Simulation summary

At the DD-RSH-CAM level, interstitial W in rutile GeO2 (P42/mnm) (remark: the guest may have taken a host atom's site; this charge state isn't settled) shows a nearest-neighbor W-O distance (charge state +6) of 1.76 Å and a nearest-neighbor W-O distance (charge state +5) of 1.83 Å.
At the transition-state theory on HSE06-D3(BJ)//r2SCAN+rVV10 level, the etch step (*O)Si(OH)3 + HCOOH(g) → *OH + Si(OCHO)(OH)3(g) (HCOOH breaking the last Si-O back bond; once the site has reacted with 1 H2O) on OH-covered SiO₂ (0001) surface (α-quartz model) with 9.7 silanediol-type hydroxyls per nm², counted as OH (simulation cell with a 1.44 nm² cross-section parallel to the surface) (remark: r2SCAN+rVV10 missed its lab check on barriers) shows a log10 of the rate per vacant site in s⁻¹ for barrier crossing from the gas phase, 1 Torr and 250 °C of -16.5, a log10 of the rate per vacant site in s⁻¹ for barrier crossing from the gas phase, 1 Torr and 600 °C of -9.9, a common logarithm of the elementary-step rate constant in s⁻¹ at 25 °C, referenced to the adsorbed state of -29.1, a common logarithm of the elementary-step rate constant in s⁻¹ at 250 °C, referenced to the adsorbed state of -11.9 and a common logarithm of the elementary-step rate constant in s⁻¹ at 600 °C, referenced to the adsorbed state of -2.7.